{"formula": "HfTiSi4", "sg": "F222", "xc": "DFT (PBE)", "density of states within about 0.2 eV of the Fermi level [states/eV per atom]": 0.335}